Calculated properties

quartz (SiO2) (P3_221), C dopant on a Si site next to a vacancy on the O sublattice, ground-state structure at each charge state q
functional: HSE06
remark: depends on the cell's size; not checked against measurements
dε(-1/-2)/dP, referenced to the VBM: 116 meV/GPa
∂(E_CBM − ε(-1/-2))/∂P: -11 meV/GPa